Computed values

Crystal & Space group & Case & Theory & Remark & Result \\
\hline
diamond cubic silicon & - & (Zn_Si + Zn_Si) complex, most stable geometry for each charge state & r2SCAN meta-GGA & - & relaxation volume at charge -1, Fermi level at the top of the valence band 4.9 Å³; relaxation volume at charge -1, Fermi level at the bottom of the conduction band 7.7 Å³; biaxial strain coefficient of the defect formation energy ((001) plane, tensile positive), lowest value over all orientations, charge state -1, Fermi energy at the valence-band edge -62 meV/%; (dE_f/dε_∥)_max over orientations, (001) biaxial strain, tension positive, q = -1, E_F = E_VBM -25 meV/%; rate of change of the formation energy with uniaxial-stress tensile strain along [110], q = -1, Fermi energy at the valence band edge, lowest value over orientations -97 meV/%; max. dE_f/dε over orientations (uniaxial stress ∥ [110], tensile ε > 0, q = -1, E_F = E_VBM) 39 meV/% \\
4H-SiC & P63mc & B on Si's site next to Ga on Si's site, in its lowest form at each charge & r2SCAN meta-GGA & not checked against measurements & defect relaxation volume for q = 0 -1.8 Å³; rate of change of formation energy with (001) in-plane biaxial tensile strain at charge 0 91 meV/%; dE_f/dε for uniaxial stress ∥ [100] (ε > 0 in tension, q = 0, min. over orientations) -18 meV/%; highest slope of formation energy vs. tensile strain among defect orientations, uniaxial stress along [100], charge 0 84 meV/% \\